Simulation summary

optB88-vdW gives SrCuNiP2 (C2) (remark: doubtful: it includes the strain energy of another functional's geometry) a ΔHf of -0.7 eV per atom.

r2SCAN predicts that Li2CdSiS2Se2 (C2) has a ΔHf of -1.1 eV per atom.

PBEsol gives CaSc2SiO6 (Cc) a ΔHf of -3.3 eV per atom.

BEEF-vdW gives Zr2Ru3CoSi2Ge (Amm2) a ΔHf of -0.6 eV per atom.

r2SCAN predicts that RbLiH2Br2Cl2 (C2) (C2 order with 22% unlike pairs) has a ΔHf of -1.3 eV per atom.

r2SCAN predicts that AlTiPt6 (P4/mmm) has a ΔHf of -0.9 eV per atom.

MACE-MPA-0 (machine-learned potential) predicts that CaLaCuS3 (Cmcm) has a ΔHf of -1.7 eV per atom.

HSE06 predicts that BaAg2SiS3Se (P2_1) has a ΔHf of -1.0 eV per atom.

MACE-MPA-0 (machine-learned potential) predicts that TaTi3C2Si2 (Pmm2) has a ΔHf of -0.3 eV per atom.

LAK predicts that TiMnSb (P4/nmm) (remark: doubtful: it includes the strain energy of another functional's geometry) has a ΔHf of 0.0 eV per atom.

OFR2 gives Sc4CP2 (I4/mmm) a ΔHf of -1.1 eV per atom.

PBEsol predicts that LiBi4Ta3O14 (C2/c) has a ΔHf of -2.2 eV per atom.